Simulation summary

Calculations on the reaction of [Sb(OH)4]⁻ with Cl⁻ and H⁺ in water to give [SbCl(OH)3]⁻ and H2O with ωB97M-V/SMD//B3LYP-D4 with 12 explicit outer waters (remark: not checked against measurements, and ωB97M-V/SMD's mean absolute error on binding constants is 1.8 log units) yield a log10 of the equilibrium constant at 25 °C of 9.9 and a standard Gibbs energy of reaction at 25 °C of -56.6 kJ/mol. With r2SCAN meta-GGA, we obtain for indium (In) [I4/mmm, No. 139] (body-centred tetragonal structure, in tension along [110], other stresses relaxed) (remark: this method missed its lab check; in r2SCAN the structure is unstable, or nearly so, even before it's strained; so low a stress is rough, and there may be a later peak; the functionals may not fail in the same way; earlier instabilities weren't tested) a ratio of the ideal strength to the Young's modulus of 0.013. With ωB97X-D3(BJ), we obtain for the gas-phase reaction Ru(tmm)(CO)2 + SiH(OSiH3)3 → RuH(Si(OSiH3)3)(tmm)(CO)2 (second reactant: a molecular model of a hydride; surface modeled: silica; tmm: trimethylenemethane) (remark: a species has a lower, rearranged form; the bond is only partly broken in the product) a H-Si distance (broken bond, in the product) of 1.77 Å and a H-Si Mayer bond order (broken bond, in the product) of 0.40. With B2GP-PLYP-D3(BJ)//ωB97X-D3(BJ), we obtain for the gas-phase dissociative electron attachment e⁻ + GaCl3(OMe2) → GaCl2(OMe2) + Cl⁻ (remark: not checked against measurements) a thermochemical threshold energy at 0 K of 0.93 eV.